| formula | space group | case | method | typical distance from Nb to the nearest Nb [Å] | typical distance from Nb to the nearest Ni [Å] | typical distance from Nb to the nearest Si [Å] | typical distance from Ni to the nearest Ni [Å] | typical distance from Ni to the nearest Si [Å] | typical distance from Si to the nearest Si [Å] |
|---|---|---|---|---|---|---|---|---|---|
| NiSi | Pnma | randomly placed Nb atoms on Ni sites, 3.1 per 100 lattice sites, or 6% of the Ni sites | DFT (PBEsol) | 4.21 | 2.68 | 2.45 | 2.63 | 2.27 | 2.63 |